Computed values

Pca2₁ Hf$_{0.5}$Zr$_{0.5}$O$_{2}$ with Ge on 3.12% and Ce on 3.12% of the cation sites, mechanically free, single SQS configuration Hf$_{15}$Zr$_{15}$GeCeO$_{64}$, uniform polarization flip, spacer layers turn polar and polar layers turn into spacers
functional: r²SCAN+rVV10
remark: this method missed its lab check; another path to the same state is lower; real films switch at far lower fields
intrinsic coercive field for forward switching, from the steepest slope of the energy path: 14.6 MV/cm
ideal coercive field from the steepest point of the switching energy profile, backward: 14.1 MV/cm

vacancy-compensated Gd-doped Pca2₁ HfO$_{2}$, Gd on 6.25% of cation sites and vacancies on 1.56% of O sites, (111) epitaxial film, biaxial strain of -3%, alloy modelled by one Hf$_{30}$Gd$_{2}$O$_{63}$ SQS, spatially uniform switching where the spacer layers turn polar and the polar layers turn into spacers
functional: LDA
remark: the same calculation in r2SCAN+rVV10 missed its lab check; real films switch at far lower fields
intrinsic coercive field for forward switching, from the steepest slope of the energy path: 11.6 MV/cm
ideal coercive field from the steepest point of the switching energy profile, backward: 8.0 MV/cm

wurtzite ZnO co-doped with Li (4.17% of cation sites) and B (4.17% of cation sites), fully relaxed, one Zn$_{44}$Li$_{2}$B$_{2}$O$_{48}$ SQS, uniform switching through the layered hexagonal (P6_3/mmc) structure
functional: LDA
remark: the same calculation in r2SCAN+rVV10 missed its lab check; real films switch at far lower fields
intrinsic coercive field for forward switching, from the steepest slope of the energy path: 23.4 MV/cm
ideal coercive field from the steepest point of the switching energy profile, backward: 22.4 MV/cm

vacancy-compensated Ca-doped Pca2₁ Hf$_{0.5}$Zr$_{0.5}$O$_{2}$, Ca on 6.25% of cation sites and vacancies on 3.12% of O sites, (111) layer under equibiaxial strain of 0%, one Hf$_{15}$Zr$_{15}$Ca$_{2}$O$_{62}$ special quasi-random cell, domain-wall-free switching through Pbcm with oxygen displaced across the cation layers
functional: r2SCAN
remark: the same calculation in r2SCAN+rVV10 missed its lab check; real films switch at far lower fields
intrinsic coercive field for forward switching, from the steepest slope of the energy path: 19.0 MV/cm
ideal coercive field from the steepest point of the switching energy profile, backward: 18.6 MV/cm